Crystal	Space group	System	Theory	Result
cubic Laves phase NbCo2	-	-	PBE	near-Fermi-level density of states (DOS, window half-width ≈ 0.2 eV) 1.637 states/eV per atom
ordered Sn0.5Si0.5O2	Cmmm	ε_biax = -0.5% in the (001) plane	PET-OMAD-S (machine-learned potential)	ΔE vs. the undeformed cell 0.646 meV atom⁻¹; ⟨σ∥⟩ (tension positive) -2.109 GPa
SrIn2Ag	P4/mmm	+1.5% uniaxial strain along [100]	PBEsol	lowest optical phonon frequency at Γ (imaginary shown as negative) 70.47 cm-1
Sn6C5Ge	P3m1	-	optB88-vdW	cell volume per atom 18.6 A^3/atom